compound; symmetry; case; functional; result
intermetallic PtAl2; Fm-3m, no. 225; cubic fluorite phase, isotropic in-plane tensile strain in (110), stress-free along the normal; RPBE; "mean in-plane true stress (at 0.8% biaxial strain) 1.30 GPa; mean in-plane true stress (at 2% biaxial strain) 2.74 GPa; mean in-plane true stress (at 3% biaxial strain) 3.61 GPa"
intermetallic CoAl; Pm-3m, no. 221; (111) biaxial tension, equal in-plane strains, zero out-of-plane normal stress; RPBE; "mean in-plane true stress (at 0.8% biaxial strain) 3.06 GPa; mean in-plane true stress (at 2% biaxial strain) 7.24 GPa; mean in-plane true stress (at 4% biaxial strain) 13.3 GPa; mean in-plane true stress (at 6% biaxial strain) 18.2 GPa; mean in-plane true stress (at 8% biaxial strain) 22.1 GPa; mean in-plane true stress (at 10% biaxial strain) 25.1 GPa"
BAs; F-43m, no. 216; (111) biaxial tension, equal in-plane strains, zero out-of-plane normal stress; RPBE; mean in-plane true stress (at 24% biaxial strain) 23.2 GPa